First-principles data

Co6NiCu5 (space group Pm), Fe substituting for Co (site 3 of 6), 1 in 12 | GAM | density of states within about 0.4 eV of the Fermi energy 1.016 states/eV per atom | spin polarization near E$_F$ -71.74 % | net magnetic moment of the simulation cell (spin only) 23.82 Bohr magnetons | maximum spin magnetic moment on a single atom 2.894 Bohr magnetons
Co-Ru-Cu compound CoRu$_3$Cu$_3$ (space group No. 44) | PET-OMat-S (machine-learned potential) | E$_{form}$ 0.2 eV per atom
Y-Lu-Ni-In compound YLuNi$_2$In$_4$ (space group No. 38) | LDA | calculated band-gap energy 0.0 eV
Au-In-Sn compound Au$_4$In$_5$Sn$_3$ (space group No. 42), neutral In-site vacancy (V$_{\mathrm{In}}$) (site 1 of 3), 24-atom simulation cell, with respect to the elemental phases | PET-OMat-S (machine-learned potential) | formation enthalpy 0.6 eV